First-principles data

GdCuOSe (P4/nmm), +2.25% strain applied along the [100] axis / GGA-PBEsol / max. atomic spin moment ms 6.829 μB / E_strain 3.670 meV/atom / axial stress under uniaxial loading (tensile positive) 3.246 GPa
V2Se2BrCl (Pm) / SOGGA11-X / max. atomic spin moment ms 2.204 μB
NiZrO3 (R-3), under biaxial strain of +1% in the (10-10) plane / DFT-LDA / max. atomic spin moment ms 1.514 μB
CrWCl2F4 (C2/m) / HISS / max. atomic spin moment ms 3.279 μB